Simulation summary

* Y₅Ga₂Bi intermetallic (I4/mcm): r²SCAN electric field gradient Vzz at Ga -4.47 ×10²¹ V/m², electric field gradient asymmetry η at the gallium nucleus 0.07, magnitude of e²qQ/h at the Ga site 18.5 MHz, max. NQR freq. (Ga) 9.25 MHz, electric field gradient Vzz at Bi -11.4 ×10²¹ V/m², electric field gradient asymmetry η at the bismuth nucleus 0.00